DFT results

r2SCAN meta-GGA predicts that monoclinic BiMn2GaS6 in P2_1/m, monoclinic has a density of states at the Fermi energy including spin-orbit interaction of 0.30 per eV per atom.

r2SCAN meta-GGA gives Ti3IrPdIn3 in P-6 a density of states at the Fermi energy including spin-orbit interaction of 0.54 per eV per atom.